First-principles data

## TaRh5 (space group Cmmm)
DFT (r2SCAN) results
lowest optical phonon frequency at Γ (imaginary shown as negative): 128.4 1/cm